Calculated properties

At the DFT-r2SCAN level, an O vacancy holding one H in amorphous In-Al oxide (In:Al = 2:1) (charge +1, with H bonded to Al at 1.77 Å, In at 1.77 Å, and 2.31 Å from the nearest O) (remark: a learned potential made the glass; this method's wavenumbers just missed their lab check) shows a highest harmonic wavenumber of H of 1860 cm-1 and a Bader charge of H of -0.56 e.